Crystal & Space group & System & Functional & Result \\
\hline
AlGa$_{5}$B$_{2}$N$_{8}$ & P3m1 & at 3 GPa & HSE & calculated smallest direct gap 3.982 eV \\
Na2ZnBr4 & Cmmm & +2% biaxial strain in the (001) plane, other dimensions held & HSE & calculated smallest direct gap 4.457 eV; energy relative to the unstrained cell 1.881 meV/atom; mean in-plane stress, positive in tension 0.651 GPa \\